r2SCAN+rVV10 gives a free-standing (-101) slab of monoclinic (P21/c) HfO2 with 8 cation layers (each surface carrying 5 added H2O per 35 Å²) (remark: not checked against measurements; some molecules are loosely bound and turn easily; sensitive to the arrangement of H) a change from the bulk in the spacing between cation layers 1 and 2 (counted from the face with the higher vacuum level) of -4.0 %, a change from the bulk in the spacing between cation layers 2 and 3 (counted from the face with the higher vacuum level) of 1.2 %, a change from the bulk in the spacing between cation layers 3 and 4 (counted from the face with the higher vacuum level) of 0.1 %, a change from the bulk in the spacing between cation layers 4 and 5 (counted from the face with the higher vacuum level) of -0.3 %, a change from the bulk in the spacing between cation layers 5 and 6 (counted from the face with the higher vacuum level) of 0.2 % and a change from the bulk in the spacing between cation layers 6 and 7 (counted from the face with the higher vacuum level) of 2.5 %. r2SCAN+rVV10 gives a free-standing (101) slab of polar orthorhombic (Pca21) ZrO2 with 8 cation layers (polar axis along c, under -3% biaxial strain, 1 OH⁻ adsorbed on the positive surface and 1 H⁺ on the negative surface per 35 Å² cell) (remark: not checked against measurements) a change from the bulk in the spacing between cation layers 1 and 2 (counted from the polarization's positive face) of -7.5 %, a change from the bulk in the spacing between cation layers 2 and 3 (counted from the polarization's positive face) of -1.5 %, a change from the bulk in the spacing between cation layers 3 and 4 (counted from the polarization's positive face) of 0.1 %, a change from the bulk in the spacing between cation layers 4 and 5 (counted from the polarization's positive face) of 0.1 %, a change from the bulk in the spacing between cation layers 5 and 6 (counted from the polarization's positive face) of -1.2 % and a change from the bulk in the spacing between cation layers 6 and 7 (counted from the polarization's positive face) of 4.1 %. r2SCAN+rVV10 predicts that a free-standing (111) slab of monoclinic (P21/c) Hf0.5Zr0.5O2 with 5 cation layers (ordered in alternate Hf and Zr planes, surface peroxide formed by adding 4 O per face to a 49 Å² cell) (remark: not checked against measurements) has a change from the bulk in the spacing between cation layers 1 and 2 (counted from the face with the higher vacuum level) of 0.9 %, a change from the bulk in the spacing between cation layers 2 and 3 (counted from the face with the higher vacuum level) of 0.5 %, a change from the bulk in the spacing between cation layers 3 and 4 (counted from the face with the higher vacuum level) of 0.5 % and a change from the bulk in the spacing between cation layers 4 and 5 (counted from the face with the higher vacuum level) of 0.4 %.